First-principles data

Task: estimate the r2SCAN+rVV10 result for the reaction O-H* + Cu(hfac)2 → O-Cu(hfac)* + Hhfac (Cu(hfac)2 = bis(hexafluoroacetylacetonato)copper) on methylated a-SiO<sub>2</sub> slab modeling SiOCH, bearing 2.8 Si-CH<sub>3</sub> groups and 1.4 OH groups per nm² (2.90 nm² supercell) (remark: this method missed its lab check on barriers; one patch of a glass that a learned potential made; the slab may have a lower form).
Answer: E<sub>TS</sub> − E<sub>IS</sub>, with the adsorbed state as initial state (IS) 1.28 eV and ΔE‡ relative to the separated reactants 0.00 eV